Computed values

compound; symmetry; case; theory; remark; result
Al₅P₂Sb₃; #119; -; r²SCAN; -; formation energy -0.39 eV/atom
Zr₄TiZn; #123; -; MACE-MPA-0 (machine-learned potential); doubtful: it relaxed to a cell whose proportions differ from the given one's by over 8%; "VRH shear modulus G 29.07 GPa; polycrystalline Young's modulus (Hill) 79.16 GPa; C11 123.2 GPa; C12 67.03 GPa; C13 92.62 GPa; C33 113.0 GPa"
wakefieldite (YVO₄); -; Ga_V defect, 1 of 8 replaced; r2SCAN+rVV10; -; ΔE_sub 7.94 eV
LaYInGa; P4mm; neutral In-on-La antisite, 32-atom cell, from the pure elements; HSE; doubtful: it includes the strain energy of another functional's geometry; ΔE_f 0.70 eV